compound, space group, system, functional, ionization potential [eV]
(11-20)-oriented In4CdP4Se surface, R3m, "top layer In4CdP4Se, then In4CdP4Se, from the bulk band edges", r2SCAN+rVV10, 5.42
Ca2Fe(PO4)2·4H2O, P-1, "(011) surface, ending in CaH over 2 O, from the bulk band edges", hybrid DFT (HSE06), 3.96